bond-breaking step (CH3)2NNH2* → CH3N(CH2)NH2* + H* on bromine-precovered molybdenum (110), 5.3 Br nm⁻², supercell area of 1.12 nm²
functional: rev-vdW-DF2
remark: this method missed its lab check on clean surfaces' barriers
activation barrier from the adsorbed reactant: 0.51 eV
energy of the transition state less that on the clean surface, both relative to the gas: 0.69 eV

decomposition of surface-bound HCHO to surface-bound CH2 and O on Rh(111) with 3.0 coadsorbed PF3 per nm², supercell area of 1.01 nm²
functional: RPBE//rev-vdW-DF2
activation barrier from the adsorbed reactant: 1.13 eV
reverse activation barrier from the separately adsorbed products: 1.25 eV
energy of the transition state less that on the clean surface, both relative to the gas: 0.07 eV

N2O* → N2* + O* on Ru(0001) at a DMBD precoverage of 1.3 nm⁻², 1.59 nm² cell, dmbd: 2,3-dimethylbutadiene
functional: r²SCAN+rVV10//rev-vdW-DF2
remark: the same calculation in rev-vdW-DF2 missed its lab check on clean surfaces' barriers
activation barrier from the adsorbed reactant: 0.20 eV
reverse activation barrier from the separately adsorbed products: 3.21 eV
energy of the transition state relative to the gas-phase reactant: -1.35 eV

PH* → H* + P* on Al-terminated NiAl(100)
functional: RPBE//rev-vdW-DF2
activation barrier from the adsorbed reactant: 0.75 eV

CH2C(CH)O(ads) → CH2C(C)O(ads) + H(ads) on RuAl(110) with mixed Al/Ru termination
functional: optB88-vdW//rev-vdW-DF2
remark: the same calculation in rev-vdW-DF2 missed its lab check
activation barrier from the adsorbed reactant: 0.81 eV

the reaction Ir(C2H4)2(acac)* → Ir(C2H4)2* + acac* on Ir(111) precovered with 7.4 Si per nm², 1.61 nm² cell, acac: acetylacetonate
functional: rev-vdW-DF2
remark: this method missed its lab check on clean surfaces' barriers
activation barrier from the adsorbed reactant: 0.29 eV
energy of the transition state relative to the gas-phase reactant: -2.85 eV